PBE+D3(BJ) gives monoclinic Hf2S2TeSe (Pm) a ρ_calc of 7.042 g/cm³, a mean nearest-neighbour distance of 2.605 Å, an average distance between Se and its 3 nearest neighbours of 2.677 Å and an average distance between Te and its 3 nearest neighbours of 2.879 Å.